Computed values

Q: What does PBE give for an Ir atom occupying a Ru lattice site in Al2 Ni1 Ru1 (P4/mmm) (1 in 8)?
A: The unit-cell parameter a is 3.004 Å, the unit-cell parameter c is 5.722 Å, the average distance from the impurity site to the 14 nearest atoms is 2.739 Å and the change in average atomic volume is 0.003 %.

Q: What does AM05 give for Cr2 Mo1 N6 Ti3 (P-6) (remark: doubtful)?
A: The density of states within about 0.4 eV of the Fermi energy is 0.367 states/eV per atom and the electron spin polarization in an energy window around E_F is 5.40 %.

Task: estimate the PBE+D3(BJ) result for a 2D sheet of 1T-TiSe2 (P-3m1) (4 layers).
Answer: cleavage energy E_cl 0.61 J m⁻²

Task: estimate the r2SCAN result for a Se atom occupying a S lattice site in Mn1 S1 (R-3m) (1 in 14) (remark: doubtful: it includes the strain energy of another functional's geometry).
Answer: substitution energy 0.49 eV

Task: estimate the WC result for Nb1 O10 P2 Ta1 (P4mm) (remark: doubtful).
Answer: hole effective mass (harmonic mean over directions) 1.832 mₑ

Task: estimate the PET-OMat-S+D3(BJ) (machine-learned potential) result for a 2D sheet of 1T-HfS2 (1 layer).
Answer: ΔH_f -1.61 eV per atom

Q: What does PBE give for the (010) surface of Hf2 N5 Nb1 Ti2 (Imm2) (4.4 Å film)?
A: The density of states within about 0.2 eV of the Fermi energy is 0.528 states/eV per atom.

Q: What does PBEsol give for a (001) surface slab of Co2 Rh1 (about 12 Å thick ({110} on the underlying cubic axes), with Fe for the outermost Co)?
A: The mean NN distance is 2.486 Å, the height difference Δz between the highest and lowest atoms is 10.06 Å and the distance from a substituted site to the nearest host atom in the film is 2.474 Å.

Q: What does Stillinger-Weber (force field) give for S1 Se1 Te1 Zn3 (P3m1) (remark: without LO-TO splitting)?
A: The highest phonon wavenumber at q = 0 (without LO–TO splitting) is 422 cm^-1.

Q: What does PBE give for the (001) surface of Ge1 O2 (I4_1/amd) (13.7 Å film)?
A: The E_vac − E_F is 6.91 eV.
Experiment gives Ge1 O2 (rutile, P42/mnm) a work function of 5.5 eV.

Q: What does PBE give for Hf1 Se4 V1 (C2/m) (remark: doubtful: it includes the strain energy of another functional's geometry)?
A: The ΔH_f is -0.98 eV per atom.

Task: estimate the HSE06 result for As2 K2 Pd1 (Cmcm).
Answer: calculated electronic band gap 1.55 eV

Task: estimate the PBEsol result for a neutral Ag-site vacancy in Ag1 Al2 Co1 (P4/mmm) (32-atom cell).
Answer: density of states within about 0.4 eV of the Fermi energy 0.394 states/eV per atom, electron spin polarization in an energy window around E_F 6.94 %, net spin magnetisation per cell 3.922 Bohr magnetons and maximum spin magnetic moment on a single atom 0.518 Bohr magnetons

Task: estimate the PBE result for a 2D sheet of S1 Te1 W1 (R3m) (2 layers) (remark: doubtful).
Answer: electron affinity 5.68 eV

Task: estimate the LDA result for a 2D sheet of Janus PtSSe (1 layer) (remark: doubtful).
Answer: ionisation energy 6.49 eV

Q: What does r2SCAN give for a Ga atom occupying a W lattice site in 2H-WS2 (under +4.5% of biaxial strain in the (0001) plane, 1 in 8) (remark: doubtful: it includes the strain energy of another functional's geometry)?
A: The substitution energy is 3.96 eV.